[PBEsol] Au at the Mo Σ3 (112) symmetric tilt GB with [1-10] tilt axis (bcc), one impurity atom per 0.73 nm² (remark: the same calculation in r2SCAN missed its lab check): segregation energy at the preferred site with respect to the substitutional position in bulk Mo (negative = exothermic) = -0.52 eV